| crystal | space group | case | method | electron affinity [eV] | expt. |
|---|---|---|---|---|---|
| rhombohedral MoGd<sub>6</sub>O<sub>12</sub>(11-20) surface | R-3 | top layer Gd, then O, from the bulk band edges | r²SCAN | 1.6 | - |
| open-framework Si (Si24) | - | (010) slab, top layer Si, then Si and Si, from the bulk band edges | HSE06 | 4.1 | Si (cubic, Fd-3m): electron affinity = 4.05 eV |